As measured, Ni (Fm-3m) has an ordered moment of 0.6 μB (fcc, for Ni, 0 K, neutron diffraction). Within RPBE, γ-nickel is found to have a DOS near EF (about ±0.2 eV) of 1.665 states/eV per atom, a ⟨vF⟩ of 2.806 10⁵ m/s, an electron spin polarization in an energy window around EF of -80.29 % and a maximum local spin moment of 0.647 Bohr magnetons.
Within r²SCAN, VCuS₂ (No. 164) (remark: not the ground state) is found to have a DOS near EF (about ±0.2 eV) of 0.662 states/eV per atom, a ⟨vF⟩ of 1.566 10⁵ m/s, an electron spin polarization in an energy window around EF of 99.32 % and a maximum local spin moment of 1.815 Bohr magnetons.
ilmenite-type magnesium metagermanate (No. 148) was studied in r²SCAN, where its CBM effective mass equals 0.37 m_e.
Fe₂ZnS₄ (No. 227) was studied in GGA-PBEsol, where its magnetic moment equals 0.29 μB/atom.